formula; space group; case; theory; remark; result
a-Si3N4 surface bearing 4.3 NH2 groups and 4.3 NH groups per nm²; -; butanal adsorbed, surface cell area 1.16 nm²; ωB97M-V//r2SCAN+rVV10; "not checked against measurements; one patch of a glass that a learned potential made; the slab has a lower form"; molecular adsorption energy (negative if bound) -0.75 eV
gas-phase reaction CH2I2 → CH2I + I; -; -; r2SCAN-D4//PBE0-D3(BJ); -; bond dissociation enthalpy (BDE) at 298 K 191.7 kJ/mol
amorphous mixed oxide of indium, gallium and zinc in the atomic proportions 2:1:3; -; "O atom (bonded to 1 In and 2 Ga; to 2 In and 2 Ga without the defect; 3.28 Å from the defect) at an O vacancy holding one H (charge -1; as H on metal; the missing O was bonded to 2 In, 1 Ga and 1 Zn; nearest metals In at 2.1 Å, Zn at 2.1 Å, Ga at 2.1 Å, In at 2.2 Å and Zn at 3.3 Å)"; HSE06 on r2SCAN geometries; "such values missed their lab check; a learned potential made the glass; metals trap two of the electrons, and in HSE06 such forms are almost never as stable as charge +1; includes a lasting rearrangement of the glass; the sign means little, as η is near 1"; nuclear quadrupole coupling constant C_Q of ¹⁷O -3.16 MHz
a free-standing (111) film of 3 cation layers cut from cubic P-43m HfO2; -; bare, held to its symmetry; r2SCAN+rVV10; "not checked against measurements; keeps its phase only while its symmetry is held"; "average bond length d_avg of O coordinated to 3 metal atoms at the surface with lower E_vac 2.21 Å; average Bader charge QB of oxygen with 3 neighbouring cations at the face where the vacuum level is lower -1.35 e; average bond length d_avg of O coordinated to 4 metal atoms at the surface with lower E_vac 2.18 Å; average Bader charge QB of oxygen with 4 neighbouring cations at the face where the vacuum level is lower -1.34 e"
RuF3* ⟶ RuF2* + F* dissociation on the mixed Ru/Si-terminated (110) facet of RuSi (CsCl type); -; -; harmonic transition-state theory on rev-vdW-DF2; this method missed its lab check on barriers; "log₁₀ of the forward rate constant kf (s⁻¹) at 200 °C 10.5; log₁₀ of the forward rate constant kf (s⁻¹) at 300 °C 11.0; log₁₀ of the forward rate constant kf (s⁻¹) at 400 °C 11.3; log10 of the reverse rate constant in s⁻¹ at 300 °C, per site at unit coverages 6.8"
interstitial H in amorphous In-Ga-Zn-O with an In:Ga:Zn atomic ratio of 2:1:1; -; N = 171 atoms, sample 1; DD-PBE0 + transition-state theory with r2SCAN prefactors; "a learned potential made the glass; the activation energy is too high, to judge by measurements"; "log₁₀ Dq (cm² s⁻¹), q = +1, at 100 °C -16.1; log₁₀ Dq (cm² s⁻¹), q = +1, at 200 °C -13.0; log₁₀ Dq (cm² s⁻¹), q = +1, at 300 °C -10.9; log₁₀ Dq (cm² s⁻¹), q = +1, at 400 °C -9.4"
deposition of MoSi2(s) from MoCl4(g) and 4 SiH3Cl(g), releasing 2 SiCl4(g) and 6 H2(g); -; -; ωB97M-V with measured sublimation enthalpies and rev-vdW-DF2's formation energy of the solid; this method missed its lab check; heat of reaction at 298 K (ΔH) -5.67 eV
amorphous mixed oxide of indium, gallium and zinc in the atomic proportions 2:3:1; -; "O atom (bonded to 3 In and 1 Zn; 3.57 Å from the defect) at interstitial H (charge +1; as a hydroxyl; nearest metals Ga at 2.6 Å, In at 2.6 Å, Ga at 2.7 Å, In at 2.8 Å and In at 3.0 Å)"; DFT-r2SCAN; "such values missed their lab check; a learned potential made the glass"; "nuclear quadrupole coupling constant C_Q of ¹⁷O -2.18 MHz; asymmetry parameter η of the electric field gradient tensor 0.82"
Ru(tmm)(CO)3 adsorbed on Ru(10-11); -; tmm: trimethylenemethane; rev-vdW-DF2; this method missed its lab check; "adsorption energy, with more negative values meaning stronger binding -4.30 eV; formation energy referenced to solid Ru and gas-phase CH4, H2O and H2 5.97 eV"
zb-Al0.75Sc0.25N with 18.8% of the cations replaced by Zn and 6.25% of the N sites left vacant for charge compensation; -; zero stress, one Al27Sc12Zn9N45 special quasirandom structure (SQS); HSE06 on r2SCAN+rVV10 geometries; not checked against measurements; energy relative to the wurtzite phase 106.9 meV per formula unit
gaseous RuF2(OH); -; name: difluoro(hydroxo)ruthenium; PBE0-D3(BJ)//ωB97X-D3(BJ); "not checked against measurements; a ground state's spin is unsure"; EA (adiabatic) 2.23 eV
amorphous Ga2O3; -; "O atom (bonded to 3 Ga; 3.16 Å from the defect) at an O vacancy holding one H (charge +1; as H on metal; the missing O was bonded to 3 Ga; nearest metals Ga at 1.8 Å, Ga at 1.8 Å, Ga at 2.6 Å, Ga at 3.1 Å and Ga at 3.4 Å)"; DFT-r2SCAN; "not checked against measurements; a learned potential made the glass; without the cell's charged background, about 0.2 eV higher per unit of positive charge; with the core hole its sign may differ"; "initial-state oxygen 1s core-electron binding energy minus its mean value in the film without defects 0.28 eV; initial-state O 1s core-level binding energy shift relative to the same atom in the defect-free structure 0.03 eV"
sublimation Al2(C5H9O2)2(Et)4(s) → Al2(C5H9O2)2(Et)4(g) (C5H9O2 has SMILES [O-]CC1CCCO1); -; crystalline molecular solid, P21/c symmetry, primitive-cell Z = 4; r2SCAN-D4//rev-vdW-DF2; the same calculation in rev-vdW-DF2 missed its lab check on differences between like compounds; "magnitude of the static lattice energy (vibrations neglected) 138.3 kJ/mol; ΔH_sub(298 K) estimated as ΔE_static − 2RT 133.3 kJ/mol; D4 London dispersion contribution to the sublimation energy (no vibrations) 83.0 kJ/mol"
acac adsorbed on Al/Co-terminated CoAl(110); -; acac: acetylacetonate; optB88-vdW//rev-vdW-DF2; the same calculation in rev-vdW-DF2 missed its lab check; ΔE_form with CH4, H2O and H2 gases as the energy reference 3.41 eV
interstitial H in amorphous In-Ga-Zn-O with an In:Ga:Zn atomic ratio of 1:1:2; -; N = 162 atoms, sample 8; DD-PBE0; "a learned potential made the glass; not checked against measurements"; "level depth EC − ε(+1/-1) with each charge at its own most stable site (charge -1 limited to the hydride form) -0.32 eV; trap depth below EC of the (+1/-1) level, with the energetically preferred site taken for each charge 0.06 eV"
HCl/hydroxylated In2O3(111) (bixbyite, 3.4 HCl per nm² adsorbed on a surface with 3.4 bridging OH per nm²); -; 1.78 nm² supercell; r2SCAN+rVV10; a rebuilt layer, which a real surface needn't reach; "avg. Bader partial charge, added Cl on 1 In -0.67 e; mean bonded Cl-In interatomic distance, added Cl attached to 1 In 2.516 Å"
dissociative ionization of gas-phase MoH2F2 by electron impact to give MoHF2⁺ + H + 2e⁻; -; -; ωB97M-V//ωB97X-D3(BJ); "not checked against measurements; a ground state's spin is unsure"; Eth (thermochemical, 0 K) 11.61 eV
Sc-substituted wurtzite AlN (33.3% cation-site substitution); -; (0001) epitaxial film, +1% biaxial strain, alloy modeled by one Al32Sc16N48 SQS; r2SCAN+rVV10; -; "average Bader charge per Al atom 2.49 e; average Bader charge per Sc atom 1.89 e; average Bader charge per N atom -2.29 e"
diamond cubic Si; Fd-3m; Mn on Si's site, net spin 2 μB at charge +1 and 3 μB at charge 0; DFT-r2SCAN; "may be a broken-symmetry spin state; such barriers missed their lab check, and real ones can be far lower"; Eb (Marcus), hole capture, q = 0 0.02 eV
TiN (100), bare; -; "reaction MoCl5 → MoCl4* + Cl* at a full inhibitor layer of butylamine (bound by BuNH2 → C4H10N* + ½ H2; 5.6 per nm²), 1.78 nm² supercell, gas pressure 10 Pa"; transition-state theory on r2SCAN+rVV10; "not checked against measurements; from a constrained structure, not a true saddle; the adsorbed precursor is ionized, so this holds only at about one per cell; with estimated vibrations"; "log10 of the prefactor of the reaction from the adsorbed state in s⁻¹ at 400 °C 10.8; log10 of the rate constant from the adsorbed state in s⁻¹ at 400 °C 10.1"
third transition state in the aqueous cleavage of the Ti-N bond of Ti(OOH)(OH)2-NHTi(OH)3 (a cluster model of titanium nitride in peroxide) by H3PO4; -; "3 further explicit waters, etchant at 1 mol/L, a path on which the metal first binds the new group; at this point: Ti-N breaks"; B3LYP-D4/C-PCM; -; "interatomic distance r(Ti-N) for the bond to the departing group 3.067 Å; absolute value of the imaginary frequency 51 cm^-1"
amorphous mixed oxide of indium, gallium and zinc in the atomic proportions 1:4:1; -; "Zn atom (bonded to 4 O; 3.35 Å from the defect) at interstitial H (charge -1; as a hydroxyl; nearest metals Ga at 2.4 Å, In at 2.4 Å, Ga at 2.6 Å, Ga at 2.7 Å and Ga at 3.3 Å)"; DFT-r2SCAN; "not checked against measurements; a learned potential made the glass; metals trap two of the electrons, and in HSE06 such forms are almost never as stable as charge +1; includes a lasting rearrangement of the glass; without the cell's charged background, about 0.2 eV higher per unit of positive charge; with the core hole its sign may differ"; "initial-state zinc 1s core-electron binding energy minus its mean value in the film without defects -0.23 eV; initial-state Zn 1s core-level binding energy shift relative to the same atom in the defect-free structure 0.09 eV"
clean (110) surface of tungsten; -; "reaction [I]* + Hf(NMe2)4 → NMe2* + [I]Hf(NMe2)3 (Hf(NMe2)4 = tetrakis(dimethylamido)hafnium) at a full inhibitor layer of iodoethane (bound by EtI → C2H4* + I* + ½ H2; 2.7 per nm²), less one molecule per cell,, surface cell area 1.48 nm²"; rev-vdW-DF2//r2SCAN+rVV10; "not checked against measurements; the reference layer relaxed to a lower form"; "energy of the adsorbed products relative to the separated reactants -0.85 eV; overall energy change of reaction from isolated reactants to isolated products -0.14 eV"
2H-MoSe2 (P63/mmc) with Re on 12.5% of the Mo sites (2.0×10²¹ cm⁻³); -; bulk layered crystal, periodic array of neutral dopants, at the undoped r2SCAN+rVV10 lattice, no spin-orbit coupling; TASK on r2SCAN+rVV10 geometries; "not checked against measurements; the sampled k-points may miss some valleys"; height of the Fermi level above the conduction band bottom in the undoped crystal with the same free-electron density and a uniform neutralising background 0.178 eV
low-density amorphous InGaZnO4 (4.75 g/cm³); -; "Ga atom (bonded to 4 O; 3.21 Å from the defect) at an O vacancy holding two H (charge +2; as one H on metal and a hydroxyl; the missing O was bonded to 2 In and 1 Ga; nearest metals Ga at 1.7 Å, In at 2.0 Å, In at 2.3 Å, In at 3.6 Å and Zn at 4.6 Å)"; DFT-r2SCAN; "such values missed their lab check; a learned potential made the glass"; "nuclear quadrupole coupling constant C_Q of ⁷¹Ga 9.2 MHz; asymmetry parameter η of the electric field gradient tensor 0.81"
TS1 (aqueous Si–O cleavage by H2F3⁻, Si(OSiH3)F2-OSiH3 cluster model of SiO2); -; "3 further explicit waters, etchant at 1 mol/L, associative path; at this point: Si-F forms and H transfer"; ωB97M-V/SMD//B3LYP-D4; -; "Wiberg bond order (WBO) of the silicon–oxygen bond to the leaving group 0.76; IAO partial charge of the central Si 2.03 e; IAO charge on the leaving O -1.01 e; Wiberg bond index (WBI) for the incipient Si–F bond 0.14"
clean (110) surface of molybdenum; -; "reaction C2H5S* → C2H4 + SH* at a full inhibitor layer of ethanethiol (bound by EtSH → C2H5S* + ½ H2; 5.9 per nm²), surface cell area 1.54 nm²"; transition-state theory on rev-vdW-DF2//r2SCAN+rVV10; "r2SCAN+rVV10 missed its lab check on layers' densities and losses; with estimated vibrations"; "Arrhenius activation energy Ea,f of the forward step, T = 250 °C 1.24 eV; log10 of the forward rate constant in s⁻¹ at 250 °C 1.3; common logarithm of the rate coefficient for the reverse process (per second) at 250 °C 11.3"
wurtzite aluminum nitride; P6_3mc; nitrogen-site chlorine, charge -1, spin 1/2, about Cs symmetry, nucleus: Al with 3 N at 1.89 to 1.99 Å and 1 Cl at 2.31 Å, with the most spin; r2SCAN on HSE06 geometries; -; "²⁷Al quadrupolar coupling constant 6.34 MHz; Voronoi spin population of the atom 0.259 electrons"
gas-phase dissociative electron attachment e⁻ + Si(OMe)2(OtBu) → Si(OMe)2 + OtBu⁻; -; -; B2GP-PLYP-D3(BJ)//ωB97X-D3(BJ); not checked against measurements; Eth (thermochemical, 0 K) 1.13 eV
gaseous GeCl3(SMe); -; -; PBE0-D3(BJ); -; "r_min(Ge–Cl), centre to ligand 2.121 Å; longest germanium-chlorine distance from centre to ligand 2.134 Å; Ge-S bond distance, center to ligand 2.174 Å; IAO charge on the central Ge 0.93 e; Bader partial charge on the Ge centre 1.83 e"
an adlayer of atomic F on Si-terminated NiSi2(111); -; 1.15 nm² cell; optB88-vdW//rev-vdW-DF2; "not checked against measurements; the surface itself rearranges; may be far too high, as forms that rebuild the surface were set aside"; "average formation energy per adsorbed species at 10.4 per square nanometre, relative to F2 in the gas phase -3.98 eV; average formation energy per adsorbed species at 13.0 per square nanometre, relative to F2 in the gas phase -3.93 eV; average formation energy per adsorbed species at 16.5 per square nanometre, relative to F2 in the gas phase -3.89 eV; average formation energy per adsorbed species at 17.4 per square nanometre, relative to F2 in the gas phase -3.86 eV; average formation energy per adsorbed species at 18.2 per square nanometre, relative to F2 in the gas phase -3.87 eV"
methylated amorphous SiO2 as a model for SiOCH, with 2.8 Si–CH3 nm⁻² and 1.4 OH nm⁻²; -; "reaction O-[C5H13O2Si]* + MoO2Cl2 → O-MoO2Cl* + [C5H13O2Si]Cl at a full inhibitor layer of trimethoxy(propyl)silane (bound by Si(nPr)(OMe)3 + H* → SiC5H13O2* + CH4O; 0.7 per nm²), surface cell area 1.45 nm²"; r2SCAN+rVV10; "one patch of a glass that a learned potential made; the slab may have a lower form"; "transition-state Bader charge of the reacting O atom -1.58 e; transition-state Bader charge of the reacting Si atom 3.12 e; transition-state Bader charge of the reacting Mo atom 2.57 e; transition-state Bader charge of the reacting Cl atom -0.68 e"